Ta3AlC2 in P63/mmc, Cd substituting for Al, 16.7% Cd / GGA-PBEsol (remark: doubtful) / density of states within about 0.4 eV of the Fermi level: 0.237 states/eV per atom
Co2Ta in R-3m, #166, neutral vacancy on the Co sublattice (site 2 of 2), biaxially strained by +1% in the (111) plane, cell of 24 atoms / GGA-PBEsol / density of states within about 0.4 eV of the Fermi level: 1.431 states/eV per atom / spin polarisation near the Fermi level: -1.57 % / largest spin moment on one atom: 0.072 μB
SiSnTe, Ge dopant on a Si site in a sheet, with 25% germanium / PW91 / density of states within about 0.4 eV of the Fermi level: 0.483 states/eV per atom
pyrite-type PdSe2 / vdW-DF2 / density of states within about 0.4 eV of the Fermi level: 0.637 states/eV per atom
Ag3Sb in Pmm2, #25, Zn dopant on an Ag site (site 2 of 3), doped with 8.33% zinc and biaxially strained by -0.5% in the (001) plane / PBE+D4 / density of states within about 0.4 eV of the Fermi level: 0.289 states/eV per atom
PtSeTe in P-3m1, #164 / GGA-PBE / density of states within about 0.4 eV of the Fermi level: 0.388 states/eV per atom
A15 V3Ir in Pm-3n, Mn substituting for Ir, 1 in 8 / LDA / density of states within about 0.4 eV of the Fermi level: 0.772 states/eV per atom
Tl2Al2P2SbAs in Pm / r²SCAN / density of states within about 0.4 eV of the Fermi level: 0.088 states/eV per atom / energy of mixing from TlAlPAs and TlAlPSb in the P3m1 structure: 6.884 meV/atom
ZrTiGeSi3 in C2 / LAK / density of states within about 0.4 eV of the Fermi level: 0.329 states/eV per atom
Fe2NiPt in P2/m, #10 / GGA-PBE / density of states within about 0.4 eV of the Fermi level: 0.982 states/eV per atom / spin polarisation near the Fermi level: -53.05 % / largest spin moment on one atom: 2.853 μB
PdNiSi in P-62m / r²SCAN / density of states within about 0.4 eV of the Fermi level: 0.234 states/eV per atom
AuCu3Sn4 in P2/m, #10 / r²SCAN / density of states within about 0.4 eV of the Fermi level: 0.324 states/eV per atom
Zr4CN3 in R-3m, neutral C vacancy, 32-atom cell / LDA / density of states within about 0.4 eV of the Fermi level: 0.306 states/eV per atom
C2SiV in P3m1, #156, Al dopant on a Si site, sublattice concentration 1/9 / GGA-PBE / density of states within about 0.4 eV of the Fermi level: 0.510 states/eV per atom / spin polarisation near the Fermi level: 21.88 % / largest spin moment on one atom: 0.580 μB
Ti2Rh3Co3 in P-4m2 / GGA-PBE / density of states within about 0.4 eV of the Fermi level: 1.188 states/eV per atom / spin polarisation near the Fermi level: -17.23 % / largest spin moment on one atom: 0.702 μB
CGe2Si3 in P3m1, #156, neutral vacancy on the Si sublattice (next to 1 C), 24-atom host supercell / RPBE / density of states within about 0.4 eV of the Fermi level: 0.230 states/eV per atom